First-principles data

| Crystal | Symmetry | Method | Formation energy from the elements [eV per atom] |
|---|---|---|---|
| InGaSeS2 | Cmc21 | r2SCAN+rVV10 | -0.77 |
| SrBi2O6 (strontium bismuth oxide) | P-31m | r2SCAN | -1.49 |